Computed values

When the gas-phase dissociative ionization e⁻ + GeCl3(dmp) → GeCl2(dmp) + Cl⁺ + 2 e⁻ (dmp: 3-dimethylaminopropyl) is calculated with PBE0-D3(BJ)//ωB97X-D3(BJ) (remark: not checked against measurements), the thermodynamic threshold (T = 0 K) is 16.65 eV.

We ran RPBE//rev-vdW-DF2 on the reaction MoCp(CO)2(NO)* → Mo(CO)2(NO)* + (Cp)* on Mo(110) precovered with 1.1 (Cp) per nm² (1.75 nm² cell) (remark: DFT didn't follow the whole path; the clean surface's value is doubtful) and found that its transition-state destabilisation relative to the clean surface, both energies referenced to the gas (positive = less stable) is 0.21 eV.